DFT (r2SCAN) predicts that an In atom (bonded to 6 O at 2.08 to 2.46 Å) in a-In-Ga-O (cation ratio In:Ga = 3:1) (pristine, quenched model 2) (remark: such values missed their lab check, which had only other elements; a learned potential made the glass) has a quadrupole coupling C_Q of ¹¹⁵In of -253 MHz and a field-gradient asymmetry η of 0.34.